DFT results

## germanium carbide (No. 136)
r2SCAN results
softest optical mode frequency at q = 0 (negative if unstable): 81.38 1/cm